AM05 gives cubic LiAl3Cu12 (Im-3m, cubic) (remark: doubtful: it includes the strain energy of another functional's geometry) a formation energy referenced to the Pm-3m phases of LiCu3 and AlCu3 of -9.317 meV/atom.